First-principles data

According to PET-MAD-S 1.6 (machine-learned potential), Ca2AgZn [Amm2, #38] has a lowest zone-center optical phonon frequency (negative if imaginary) of 97.08 cm-1.
According to PET-OMAD-S (machine-learned potential), a (100) slab of Pt2GeSi [Pmma, #51] (5.0 Å film) has a surface formation energy of 0.71 J m-2.
According to PBE+D3, SnCO4 [I-4, #82] (remark: doubtful: it includes the strain energy of another functional's geometry) has a formation energy from the elements of -1.10 eV/atom.
According to r²SCAN+D3(BJ), neutral V_Sb in indium antimonide (32-atom cell, In-rich) (remark: doubtful: it includes the strain energy of another functional's geometry) has a defect formation enthalpy ΔH_f of 2.53 eV.
At the optB88-vdW level, a (110) slab of zincblende SiGe [F-43m, #216] (9.8 Å film, hydrogen-capped) shows an electron affinity χ of 3.42 eV.
At the DFT-LDA level, the (11-20) surface of PtAg3Cu4 [R3m] (4.1 Å film) (remark: doubtful: it includes the strain energy of another functional's geometry) shows a surface formation energy of 2.01 J m-2.
At the DFT-LDA level, a (111) slab of copper (16.5 Å film) shows an electron work function of 5.16 eV. Experimentally, it has a work function of 4.94 eV (single crystal, (111) face, clean surface).
According to DFT (PBE), the (010) surface of InAl2P3 [Imm2] (5.9 Å film) has a calculated bandgap of 0.40 eV.
According to LAK, Pd substituting for Ru in RuCu2Al6 [P-3m1] (1 in 4) has an electronic density of states near the Fermi level (within about 0.4 eV) of 0.336 states/eV per atom.
At the HSE06@PBE level, a (101) slab of tetragonal thallium indium diselenide [I4/mcm, #140] (10.4 Å film) shows a calculated smallest direct gap of 1.881 eV. Measurements on bulk TlInSe2 (TlSe type, I4/mcm) find a smallest direct gap of 1.36 eV (single crystal, forbidden direct transition fit, optical absorption).
At the DFT (r2SCAN) level, ThPt3 [P63/mmc] shows a mean atomic volume of 18.8 Å³ per atom.
According to PBE+D3, InGaAlAs3 [Pm] has an electron band mass of 0.04 m₀.
According to DFT (PBEsol), MgZn2-type ScOs2 has a formation energy from the elements of -0.36 eV/atom.
At the DFT (PBEsol) level, the (010) surface of W3GeSi5 [Fmm2] (13.7 Å film) shows an electron work function of 4.45 eV.
At the DFT-LDA level, a (010) slab of Ge5Si3C2 [Cm, #8] (3.7 Å film) shows an ionization potential (IP) of 5.04 eV.
According to PBE+D3(BJ), WReS4 [Cm, #8] has an electronic density of states near the Fermi level (within about 0.2 eV) of 0.426 states/eV per atom.
According to DFT (PBE), a sheet of As3Sb3Se4Te5 (remark: doubtful) has an ionization potential (IP) of 4.68 eV.
At the r²SCAN+D3(BJ) level, a sheet of In6TeSe2S3 [Cm, #8] (1 layer) (remark: doubtful: it includes the strain energy of another functional's geometry) shows a formation energy from the elements of -0.60 eV/atom.
At the PET-OMat-S (machine-learned potential) level, NiCdAl4 [C2/m] shows a mean atomic volume of 18.1 Å³ per atom.
At the DFT (PBEsol) level, Br substituting for Se in MgCdSSe [R3m] (14.3% Br) shows a calculated max. energy gap near E_F of 1.506 eV and a calculated E_LUMO − E_HOMO of 0.000 eV.
According to DFT (PBE), the (001) surface of AlCu [C2/m] (21.6 Å film) has a surface formation energy of 1.01 J m-2.
At the DFT (PBE) level, Mn_Li (site 1 of 2) in Li2TaNbO6 [R3, #146] (1 in 8) shows a lattice parameter a of 5.220 Å, a c of 13.97 Å, an avg. dopant–NN distance (6 neighbors) of 2.207 Å and a relative variation of the volume per atom of 1.268 %.
At the DFT-LDA level, a sheet of Sb2Se2Te [R3m, #160] (1 layer) (remark: doubtful) shows an ionization potential (IP) of 5.55 eV.
At the vdW-DF2 level, a (010) slab of SnGeO4 [Cmmm, #65] (6.6 Å film) (remark: doubtful: it includes the strain energy of another functional's geometry) shows a surface formation energy of 0.78 J m-2.
According to HSE03, the (010) surface of TiO2 [Pnma] (3.8 Å film) has an electron affinity χ of 3.89 eV. Measurements on TiO2 (rutile, P42/mnm) find an electron affinity of 3.9 eV (approximate).
According to HSE06@PBE, SnSi3C4 [P3m1, #156] has a calculated max. energy gap near E_F of 1.945 eV and a calculated E_LUMO − E_HOMO of 1.945 eV.
At the DFT (PBE) level, Se_S in a sheet of gallium(II) sulfide (1 in 18) shows a lattice parameter a of 3.655 Å, an out-of-plane distance between the outermost atoms of 4.842 Å, an avg. dopant–NN distance (3 neighbors) of 2.479 Å and a relative variation of the area per atom of 0.524 %.
At the PET-OMat-S (machine-learned potential) level, HfZrN2 [P4/mmm, #123] shows a G_Hill of 131.7 GPa, a Young's modulus E in the Hill approximation of 335.4 GPa, a stiffness matrix element C11 of 413.2 GPa, a stiffness matrix element C12 of 208.7 GPa, a stiffness matrix element C13 of 118.7 GPa and a stiffness matrix element C33 of 503.5 GPa.
According to DFT (PBE), neutral V_N (site 1 of 3) in Sc6In2GaN9 [P-31m, #162] (36-atom cell) (remark: doubtful) has a total magnetic moment per cell of 0.131 μB and a highest spin moment of any atom of 0.016 μB.
At the PBE0 level, hafnium silicate [P2/c, #13] shows a calculated bandgap of 6.49 eV. When HfSiO4 (amorphous) is measured, the band gap is 6.0 eV.
According to DFT (r2SCAN), neutral Al_In in Al3InPAs3 [Pm, #6] (32-atom cell, from the pure elements) (remark: doubtful: it includes the strain energy of another functional's geometry) has a defect formation enthalpy ΔH_f of -0.69 eV.
At the DFT (r2SCAN) level, Ga substituting for Si (site 5 of 5) in Si5C3Ge2 [Cm] (6.67% Ga) shows an electronic density of states near the Fermi level (within about 0.4 eV) of 0.119 states/eV per atom.